intermetallic YPd9In2 (P4/mmm) by HSE12s => density of states N(E) averaged over approximately E_F ± 0.4 eV 0.383 states/eV per atom
La4GeAsS2 (P2/m), neutral vacancy on the lanthanum sublattice (next to 1 As, 2 Ge and 3 S), 32-atom cell by DFT-LDA => density of states N(E) averaged over approximately E_F ± 0.4 eV 0.338 states/eV per atom